First-principles data

With r2SCAN, we obtain for a-Hf0.57Al0.31Si0.06Ti0.06O1.845 (remark: a learned potential made the glass) an ε_s of 16.6. With r2SCAN, we obtain for a-Zn0.35Ge0.27In0.26Si0.12O1.52 (remark: a learned potential made the glass) an ε_s of 11.0. With r2SCAN, we obtain for a-Sn0.52Ge0.3In0.18O1.91 (remark: a learned potential made the glass) an ε_s of 13.7. Calculations on a-Al0.69Li0.24Si0.07O1.295 with r2SCAN (remark: a learned potential made the glass) yield an ε_s of 7.70. Calculations on a-B0.64Si0.31Y0.05O1.655 with r2SCAN (remark: a learned potential made the glass) yield an ε_s of 4.17. With r2SCAN, we obtain for a-Sn0.33Zn0.29Hf0.19In0.19O1.615 (remark: a learned potential made the glass) an ε_s of 17.6. Calculations on a-Ta0.83Hf0.1Al0.07O2.38 with r2SCAN (remark: a learned potential made the glass) yield an ε_s of 18.0. With r2SCAN, we obtain for amorphous Si64Ca36 oxide (remark: a learned potential made the glass) an ε_s of 6.98. With r2SCAN, we obtain for a-Ta0.57Al0.43O2.07 (remark: a learned potential made the glass) an ε_s of 12.6. Calculations on a-SiCaZrOxNy (Si:Ca:Zr = 65:26:9, O:N = 56:44) with r2SCAN (remark: a learned potential made the glass) yield an ε_s of 9.75. Calculations on a-Ti0.5Nb0.4Ta0.1O2.25 with r2SCAN (remark: a learned potential made the glass) yield an ε_s of 27.2. With r2SCAN, we obtain for a-Zn0.51Si0.2Sn0.17Ga0.12O1.43 (remark: a learned potential made the glass) an ε_s of 10.9.